- ErFe3N4 (space group No. 152): r²SCAN heat of formation -0.51 eV per atom
- Mg5SiP2 (space group No. 15): r²SCAN ρ_calc 2.03 g/cm^3, energy above the lowest-energy combination of other phases 30 meV per atom, E_coh 3.06 eV per atom